According to scalar-relativistic CCSD(T), a pair of neutral Ca and Mn atoms in vacuum (lowest state identified, spin-unrestricted SCF) (remark: unlike r2SCAN's) has a net number of unpaired spins at a separation of 1.4 Å of 3.

According to scalar-relativistic r2SCAN, an isolated pair of neutral Tc atoms (lowest electronic state found, spin-unrestricted) has a net number of unpaired spins at a separation of 0.9 Å of 2, a net number of unpaired spins at a separation of 1 Å of 2, a net number of unpaired spins at a separation of 1.2 Å of 2, a net number of unpaired spins at a separation of 1.3 Å of 2, a net number of unpaired spins at a separation of 1.4 Å of 2 and a net number of unpaired spins at a separation of 1.5 Å of 2.

According to scalar-relativistic Hartree-Fock, a pair of neutral K and Xe atoms in vacuum (lowest state identified, spin-unrestricted SCF) (remark: unlike r2SCAN's) has a net number of unpaired spins at a separation of 0.25 Å of 3.

At the scalar-relativistic r2SCAN level, an isolated pair of neutral Ar and Ni atoms (lowest electronic state found, spin-unrestricted) shows a net number of unpaired spins at a separation of 1.1 Å of 0.00, a net number of unpaired spins at a separation of 1.2 Å of 0.00, a net number of unpaired spins at a separation of 1.3 Å of 0.00, a net number of unpaired spins at a separation of 1.4 Å of 0.00, a net number of unpaired spins at a separation of 1.5 Å of 0.00 and a net number of unpaired spins at a separation of 1.6 Å of 0.00.

At the scalar-relativistic PBE0 level, an isolated system of two neutral argon atoms (lowest state identified, spin-unrestricted SCF) (remark: unlike r2SCAN's) shows a net number of unpaired spins at a separation of 1 Å of 0.00.

At the scalar-relativistic LDA level, a pair of neutral Re and Bi atoms in vacuum (lowest state identified, spin-unrestricted SCF) (remark: unlike r2SCAN's) shows a net number of unpaired spins at a separation of 0.45 Å of 2, a net number of unpaired spins at a separation of 1.5 Å of 0.00 and a net number of unpaired spins at a separation of 1.8 Å of 2.

At the scalar-relativistic LDA level, an isolated system of two neutral strontium atoms (lowest state identified, spin-unrestricted SCF) (remark: unlike r2SCAN's) shows a net number of unpaired spins at a separation of 3 Å of 2.

At the scalar-relativistic r2SCAN level, a pair of neutral P and Pb atoms in vacuum (lowest state identified, spin-unrestricted SCF) shows a net number of unpaired spins at a separation of 1.3 Å of 1, a net number of unpaired spins at a separation of 1.4 Å of 1, a net number of unpaired spins at a separation of 1.5 Å of 1, a net number of unpaired spins at a separation of 1.6 Å of 1, a net number of unpaired spins at a separation of 1.8 Å of 1 and a net number of unpaired spins at a separation of 2 Å of 1.

According to scalar-relativistic r2SCAN, an isolated pair of neutral He and Si atoms (lowest electronic state found, spin-unrestricted) has a net number of unpaired spins at a separation of 0.25 Å of 2, a net number of unpaired spins at a separation of 0.3 Å of 2, a net number of unpaired spins at a separation of 0.35 Å of 2, a net number of unpaired spins at a separation of 0.4 Å of 2, a net number of unpaired spins at a separation of 0.45 Å of 2 and a net number of unpaired spins at a separation of 0.5 Å of 2.

According to scalar-relativistic Hartree-Fock, a pair of neutral Ga and Bi atoms in vacuum (lowest state identified, spin-unrestricted SCF) (remark: unlike r2SCAN's) has a net number of unpaired spins at a separation of 0.4 Å of 2, a net number of unpaired spins at a separation of 0.45 Å of 2, a net number of unpaired spins at a separation of 0.5 Å of 2, a net number of unpaired spins at a separation of 0.8 Å of 2 and a net number of unpaired spins at a separation of 2 Å of 2.

According to scalar-relativistic PBE0, a pair of neutral F and Ta atoms in vacuum (lowest state identified, spin-unrestricted SCF) (remark: unlike r2SCAN's) has a net number of unpaired spins at a separation of 1.5 Å of 2.

According to scalar-relativistic r2SCAN, a pair of neutral Cl and Lu atoms in vacuum (lowest state identified, spin-unrestricted SCF) has a net number of unpaired spins at a separation of 0.3 Å of 0.00, a net number of unpaired spins at a separation of 0.35 Å of 0.00, a net number of unpaired spins at a separation of 0.4 Å of 0.00, a net number of unpaired spins at a separation of 0.45 Å of 2, a net number of unpaired spins at a separation of 0.5 Å of 0.00 and a net number of unpaired spins at a separation of 0.6 Å of 0.00.

According to scalar-relativistic r2SCAN, a free Se⁰ atom (energetically lowest solution found without spin restriction) has a net number of unpaired spins of 2 and a highest occupied orbital energy of -5.98 eV.

According to scalar-relativistic LDA, a pair of neutral Fe and Mo atoms in vacuum (lowest state identified, spin-unrestricted SCF) (remark: unlike r2SCAN's) has a net number of unpaired spins at a separation of 1.1 Å of 2.

According to scalar-relativistic LDA, an isolated pair of neutral In and Te atoms (lowest electronic state found, spin-unrestricted) (remark: unlike r2SCAN's) has a net number of unpaired spins at a separation of 0.8 Å of 1.

According to scalar-relativistic Hartree-Fock, a pair of neutral Zr and La atoms in vacuum (lowest state identified, spin-unrestricted SCF) (remark: unlike r2SCAN's) has a net number of unpaired spins at a separation of 0.7 Å of 5, a net number of unpaired spins at a separation of 0.8 Å of 3, a net number of unpaired spins at a separation of 2.2 Å of 7 and a net number of unpaired spins at a separation of 2.4 Å of 7.

According to scalar-relativistic r2SCAN, a pair of neutral Ar and Hg atoms in vacuum (lowest state identified, spin-unrestricted SCF) has a net number of unpaired spins at a separation of 3.5 Å of 0.00.

At the scalar-relativistic r2SCAN level, a pair of neutral C and Sc atoms in vacuum (lowest state identified, spin-unrestricted SCF) shows a net number of unpaired spins at a separation of 1.5 Å of 1.

According to scalar-relativistic MP2, a pair of neutral Al and Fe atoms in vacuum (lowest state identified, spin-unrestricted SCF) (remark: unlike r2SCAN's) has a net number of unpaired spins at a separation of 1.4 Å of 1 and a net number of unpaired spins at a separation of 1.5 Å of 5.

At the scalar-relativistic r2SCAN level, a pair of neutral Ga and Ag atoms in vacuum (lowest state identified, spin-unrestricted SCF) shows a net number of unpaired spins at a separation of 2.2 Å of 0.00.

According to scalar-relativistic CCSD(T), an isolated pair of neutral Tc and Bi atoms (lowest electronic state found, spin-unrestricted) (remark: unlike r2SCAN's) has a net number of unpaired spins at a separation of 0.5 Å of 2, a net number of unpaired spins at a separation of 1 Å of 0.00, a net number of unpaired spins at a separation of 1.1 Å of 0.00, a net number of unpaired spins at a separation of 1.2 Å of 0.00, a net number of unpaired spins at a separation of 1.5 Å of 0.00 and a net number of unpaired spins at a separation of 2.2 Å of 2.

At the scalar-relativistic CCSD(T) level, a pair of neutral Ag and Cs atoms in vacuum (lowest state identified, spin-unrestricted SCF) (remark: unlike r2SCAN's) shows a net number of unpaired spins at a separation of 0.6 Å of 4.

At the scalar-relativistic Hartree-Fock level, a pair of neutral Mn and Rh atoms in vacuum (lowest state identified, spin-unrestricted SCF) (remark: unlike r2SCAN's) shows a net number of unpaired spins at a separation of 0.6 Å of 4, a net number of unpaired spins at a separation of 1 Å of 4, a net number of unpaired spins at a separation of 1.4 Å of 4 and a net number of unpaired spins at a separation of 2 Å of 6.

According to scalar-relativistic r2SCAN, an isolated pair of neutral Ru and Ba atoms (lowest electronic state found, spin-unrestricted) has a net number of unpaired spins at a separation of 0.35 Å of 0.00, a net number of unpaired spins at a separation of 0.4 Å of 0.00, a net number of unpaired spins at a separation of 0.45 Å of 0.00, a net number of unpaired spins at a separation of 0.5 Å of 0.00, a net number of unpaired spins at a separation of 0.6 Å of 2 and a net number of unpaired spins at a separation of 0.8 Å of 2.